DFT results

According to PBEsol, Sc(Hf) in MgZn2-type Al2Hf (1 out of 12) has a substitution energy of -0.02 eV. According to SevenNet-0 (machine-learned potential), Ag(Cu) (site 2 of 2) in monoclinic CuMgO2 (P21/m) (1 out of 8) has a substitution energy of 1.01 eV. According to rev-vdW-DF2, Bi(Sn) (8-fold site) in monoclinic Ge2SeSn2Te3 (Pm) (1 out of 8) has a substitution energy of 0.71 eV. At the PBE level, Pb(In) in trigonal AlInN3Sc (P3m1) (1 out of 4) (remark: doubtful: it includes the strain energy of another functional's geometry) shows a substitution energy of 2.63 eV. At the rSCAN level, La(Ba) in tetragonal As2BaCuRu (I-4m2) (1 out of 5) (remark: doubtful: it includes the strain energy of another functional's geometry) shows a substitution energy of -0.02 eV. According to PBEsol, Pb(Al) in trigonal AlIn2Sb3 (P3m1) (1 out of 4) (remark: doubtful: it includes the strain energy of another functional's geometry) has a substitution energy of 0.81 eV. According to PBE, Hf(Ta) (site 3 of 3) in monoclinic C6NbTa5 (P2/m) (1 out of 10) has a substitution energy of -0.91 eV. According to MACE-MPA-0 (machine-learned potential), Ru substituting for Os in SrCaOsH6 (F-43m) (1 in 4) has a substitution energy of -0.15 eV. According to PBEsol, Ag(Au) (5-fold site) in orthorhombic Al2Au2Th (Cmme) (1 out of 12) has a substitution energy of 1.18 eV. According to PBE, V substituting for Sn in CdTi2SnO6 (R3) (1 in 4) (remark: doubtful: it includes the strain energy of another functional's geometry) has a substitution energy of -1.19 eV. According to PBE, N(O) (site 2 of 2) in rhombohedral NiO3Sb (R3) (1 out of 24) has a substitution energy of 3.24 eV. According to MACE-MPA-0 (machine-learned potential), Pb(In) in monoclinic ordered Sc0.6In0.4N (C2/m) (1 out of 6) has a substitution energy of 2.04 eV. According to MACE-MPA-0 (machine-learned potential), O substituting for N (site 2 of 4) in Hf3Nb5N8 (Pmm2) (1 in 16) has a substitution energy of -0.82 eV. According to RPBE, Ba(Y) in rhombohedral Al2LaO6Y (R32) (1 out of 4) (remark: doubtful: it includes the strain energy of another functional's geometry) has a substitution energy of 3.79 eV. According to PBE, In(Zn) in monoclinic CdMgO3Zn (Cm) (1 out of 6) (remark: doubtful: it includes the strain energy of another functional's geometry) has a substitution energy of 0.24 eV. At the LDA level, Mn(Ru) in tetragonal NiRuSi4 (P4/mmm) (1 out of 4) (remark: doubtful: it includes the strain energy of another functional's geometry) shows a substitution energy of 0.54 eV. At the r2SCAN+D3(BJ) level, P(S) (site 1 of 4) in monoclinic Mo3S4SeTe (Cm) (1 out of 20) shows a substitution energy of 1.70 eV. At the PBE level, Sb(S) (next to 3 Cr) in trigonal CrS2Se2W (P3m1) (-2% biaxial strain in the (0001) plane, 1/8 doping) (remark: doubtful: it includes the strain energy of another functional's geometry) shows a substitution energy of 1.85 eV. At the r2SCAN+rVV10 level, Nb(Ti) in monoclinic ordered Hf0.5Ti0.5Cl4 (P2) (1 out of 4) (remark: doubtful: it includes the strain energy of another functional's geometry) shows a substitution energy of 1.78 eV. According to SevenNet-0 (machine-learned potential), N(O) (4-fold site) in orthorhombic Na2O3Si (Cmc21) (1 out of 18) has a substitution energy of 5.00 eV. According to PBEsol, N(O) (next to 1 Mg and 3 Mo) in majindeite (Mg2Mo3O8) (1 out of 16) (remark: doubtful: the cell's symmetry or starting geometry may have kept it from a lower structure) has a substitution energy of 3.43 eV. At the PET-OMat-S (machine-learned potential) level, Mn(Sc) in tetragonal ordered Sc0.8In0.2N (I4/m) (1 out of 12) shows a substitution energy of 4.03 eV. At the PBE+D3(BJ) level, P substituting for Te (site 2 of 2) in mitrofanovite Pt3Te4 (R-3m) (1 in 16) shows a substitution energy of 0.73 eV. At the r2SCAN+D3(BJ) level, La(Zr) in monoclinic Se6TiZr2 (C2/m) (1 out of 6) shows a substitution energy of 0.43 eV.